First-principles data

Crystal; Space group; Method; Distance to the next valence band of its spin [eV]
BaTcO₄; I4₁/a, no. 88; r²SCAN; 2.97
Mn₂VO₅; C2/c, no. 15; r²SCAN+U; 0.13
MnC₁₂N₄H₈Se₂Cl₂; P1̄, no. 2; r²SCAN+rVV10; 0.06
PdSc2NpO8; Cmmm; r²SCAN; 0.17